DFT results

compound & system & theory & remark & computed band gap [eV] \\
\hline
perovskite KTaO3 with 4 Nb for Ta in 8 formula units & one quasi-random cell, stress-free, space group Cc & DD-PBE0 on r²SCAN+rVV10 geometries & not checked against measurements & 3.60 \\